bare Mo(110) surface versus the β-Si3N4(0001) surface with 6.0 OH per nm² and 6.0 NH per nm², initial uptake of MoCl5 after the inhibitor ethanol (100 Pa; a layer with a one-molecule gap in each cell wherever it stays), P_prec = 10 Pa by transition-state theory on optB88-vdW//r²SCAN+rVV10 (no better than guessing on published processes) (remark: r2SCAN+rVV10 missed its lab check on sticking probabilities; first steps on ideal surfaces, not a film's selectivity; the limits are for a further step that takes 1 s or no time; the slab has a lower form; this approach missed its lab check on selectivity; uptake on Mo(110) is rough; uptake on hydroxylated Si3N4 may be too high) => lower-bound log₁₀ uptake-rate ratio, Mo(110)/hydroxylated Si3N4, at 250 °C 0.0, upper bound of log10 of the Mo(110)-to-hydroxylated-Si3N4 uptake-rate ratio at 250 °C 4.1